Computed values

With r²SCAN+SOC, we obtain for the (010) IrSi surface in P2_1/c, #14 (11.4 Å film) (remark: doubtful: it includes the strain energy of another functional's geometry) a surface energy of 2.20 J/m².

Calculations on Ni4Pd in I4/mmm, #139 with PET-OMat-S (machine-learned potential) yield a bulk modulus of 193 GPa.

With OFR2, we obtain for Al5CdCo6Si3 in P31m, #157 (far pair) a density of states within about 0.4 eV of the Fermi level of 0.623 states/eV per atom.

Calculations on the (010) La6PS5 surface in C2/m, #12 (12.4 Å film) with r2SCAN yield a mean distance to the nearest neighbour of 2.895 Å, a distance between the film's outermost nuclei of 10.47 Å and a shortest distance between two atoms of 2.818 Å.

Calculations on a substitutional Ga impurity at the Si site (Ga_Si) (site 1 of 4) in CGe5Si4 in Imm2, #44 (1 in 20) with GFN1-xTB (tight binding) (remark: doubtful: this method may have relaxed the cell to another structure than the given one) yield a density of states within about 0.4 eV of the Fermi level of 0.191 states/eV per atom.

With LDA, we obtain for a substitutional F impurity at the O site (F_O) (2-fold site) in CaH4O4P2 in C2/c, #15 (1 in 16) a net spin moment of the cell of 1 μB and a largest spin moment on one atom of 0.443 μB.

With r²SCAN+SOC, we obtain for the (110) As2Ga3P surface in C222_1, #20 (15.9 Å film) (remark: doubtful: it includes the strain energy of another functional's geometry) a surface energy of 1.18 J/m².

With r2SCAN, we obtain for Zn substituting for Tl in Ra2TlTaO6 in Fm-3m (1 in 4) a net spin moment of the cell of 1 μB and a largest spin moment on one atom of 0.102 μB.

With PBEsol, we obtain for Li substituting for Si in MnFe2Si in Fm-3m (1 in 8) a substitution energy of 2.55 eV.

With PBEsol, we obtain for Ag3O4P in R3c, #161 an onset of strong absorption (10 per μm) of 3.028 eV, a reflectance at 589 nm of 16.27 %, a refractive index at 589 nm of 2.334, an extinction coefficient at 589 nm of 0.187, a refractive index at 193 nm of 1.875 and an extinction coefficient at 193 nm of 0.953. Experiment gives Ag3O4P (cubic, H2_1 type) a refractive index of 1.975 (at 589 nm).

With r2SCAN, we obtain for a neutral Y-on-La antisite in La2YPt4Ga3 in C222 (30-atom cell, from the pure elements) (remark: doubtful: it includes the strain energy of another functional's geometry) a formation energy of 0.09 eV.

With PBEsol, we obtain for a neutral vacant Ir site (Va_Ir) (site 2 of 3) in As3CoIr4La2 in P-4m2, #115 (30-atom cell) a density of states within about 0.4 eV of the Fermi level of 0.652 states/eV per atom, a spin polarisation near the Fermi level of -18.72 %, a net spin moment of the cell of 5.252 μB and a largest spin moment on one atom of 1.542 μB.